Calculated properties

crystal; space group; theory; result
Cm2Tl3Pb3; No. 47; DFT-r2SCAN; "average Bader volume of Cm 23.5 Å³; ⟨V_Bader⟩(Tl) 29.0 Å³; ⟨V_Bader⟩(Pb) 30.5 Å³"
intermetallic Hf4CoZn3; No. 123; DFT-r2SCAN; "⟨V_Bader⟩(Hf) 16.0 Å³; ⟨V_Bader⟩(Co) 18.1 Å³; ⟨V_Bader⟩(Zn) 18.6 Å³"
cerium plutonium oxide (Ce3PuO7); No. 63; r²SCAN+U; "⟨V_Bader⟩(Ce) 17.1 Å³; ⟨V_Bader⟩(Pu) 16.9 Å³; ⟨V_Bader⟩(O) 14.4 Å³"
Pd2AgAu3; P4/mmm; DFT-r2SCAN; "⟨V_Bader⟩(Pd) 15.2 Å³; ⟨V_Bader⟩(Ag) 15.6 Å³; ⟨V_Bader⟩(Au) 17.8 Å³"
CF3Sc3; No. 148; r²SCAN+rVV10; "⟨V_Bader⟩(Sc) 10.6 Å³; ⟨V_Bader⟩(C) 17.5 Å³; ⟨V_Bader⟩(F) 12.9 Å³"
aluminum silicide (Al3Si); No. 221; DFT-r2SCAN; "⟨V_Bader⟩(Al) 12.7 Å³; ⟨V_Bader⟩(Si) 23.1 Å³"
lanthanum titanium phosphide (La3TiP5); No. 193; DFT-r2SCAN; "⟨V_Bader⟩(La) 20.4 Å³; ⟨V_Bader⟩(Ti) 9.6 Å³; ⟨V_Bader⟩(P) 24.6 Å³"
lithium americium arsenide (Li3AmAs2); No. 164; DFT-r2SCAN; "⟨V_Bader⟩(Li) 3.6 Å³; ⟨V_Bader⟩(Am) 22.4 Å³; ⟨V_Bader⟩(As) 38.0 Å³"
intermetallic Y2ScIn; No. 11; DFT-r2SCAN; "⟨V_Bader⟩(Y) 21.7 Å³; ⟨V_Bader⟩(Sc) 25.3 Å³; ⟨V_Bader⟩(In) 43.2 Å³"
potassium europium silver telluride (KEuAg2Te4); No. 99; r²SCAN+rVV10; "⟨V_Bader⟩(K) 20.9 Å³; ⟨V_Bader⟩(Ag) 21.0 Å³; ⟨V_Bader⟩(Eu) 20.6 Å³; ⟨V_Bader⟩(Te) 36.7 Å³"
monoclinic AsSi; -; r²SCAN+rVV10; "⟨V_Bader⟩(Si) 15.2 Å³; ⟨V_Bader⟩(As) 30.5 Å³"
Fe2RhPd3; Cmmm; DFT-r2SCAN; "⟨V_Bader⟩(Fe) 10.8 Å³; ⟨V_Bader⟩(Rh) 15.5 Å³; ⟨V_Bader⟩(Pd) 15.8 Å³"
strontium aluminum rhodium oxide (Sr8AlRh3O16); No. 121; DFT-r2SCAN; "⟨V_Bader⟩(Sr) 16.2 Å³; ⟨V_Bader⟩(Al) 3.2 Å³; ⟨V_Bader⟩(Rh) 10.3 Å³; ⟨V_Bader⟩(O) 13.3 Å³"
Mg(N3)2·6H2O; No. 69; r²SCAN+rVV10; "⟨V_Bader⟩(Mg) 4.6 Å³; ⟨V_Bader⟩(O) 19.2 Å³; ⟨V_Bader⟩(N) 14.4 Å³; ⟨V_Bader⟩(H) 1.9 Å³"
BiBrTe; No. 186; r²SCAN+rVV10; "⟨V_Bader⟩(Bi) 25.9 Å³; ⟨V_Bader⟩(Te) 41.9 Å³; ⟨V_Bader⟩(Br) 37.5 Å³"
HfTa4B6; Cmmm; DFT-r2SCAN; "⟨V_Bader⟩(Hf) 10.9 Å³; ⟨V_Bader⟩(Ta) 13.0 Å³; ⟨V_Bader⟩(B) 9.4 Å³"
CrGa2O8Sb; No. 65; r²SCAN+U; "⟨V_Bader⟩(Ga) 6.9 Å³; ⟨V_Bader⟩(Cr) 6.4 Å³; ⟨V_Bader⟩(Sb) 8.9 Å³; ⟨V_Bader⟩(O) 11.6 Å³"
Ca2YIn; P4mm; DFT-r2SCAN; "⟨V_Bader⟩(Ca) 21.3 Å³; ⟨V_Bader⟩(Y) 43.1 Å³; ⟨V_Bader⟩(In) 50.0 Å³"
Ni2RuIr; Cm; DFT-r2SCAN; "⟨V_Bader⟩(Ni) 10.2 Å³; ⟨V_Bader⟩(Ru) 13.4 Å³; ⟨V_Bader⟩(Ir) 15.3 Å³"
CeRhGe; Pnma; DFT-r2SCAN; "⟨V_Bader⟩(Ce) 19.8 Å³; ⟨V_Bader⟩(Rh) 20.9 Å³; ⟨V_Bader⟩(Ge) 18.7 Å³"
potassium thallium rhenium chloride (KTlReCl6); No. 163; r²SCAN+rVV10; "⟨V_Bader⟩(K) 22.1 Å³; ⟨V_Bader⟩(Tl) 33.2 Å³; ⟨V_Bader⟩(Re) 13.4 Å³; ⟨V_Bader⟩(Cl) 32.2 Å³"
In2Sn7; P-31m; DFT-r2SCAN; "⟨V_Bader⟩(In) 25.8 Å³; ⟨V_Bader⟩(Sn) 27.6 Å³"
intermetallic BaY4In5; No. 123; DFT-r2SCAN; "⟨V_Bader⟩(Ba) 29.7 Å³; ⟨V_Bader⟩(Y) 18.8 Å³; ⟨V_Bader⟩(In) 36.2 Å³"
thallium vanadium oxide (TlV4O10); No. 2; r²SCAN+U; "⟨V_Bader⟩(Tl) 28.6 Å³; ⟨V_Bader⟩(V) 6.8 Å³; ⟨V_Bader⟩(O) 14.3 Å³"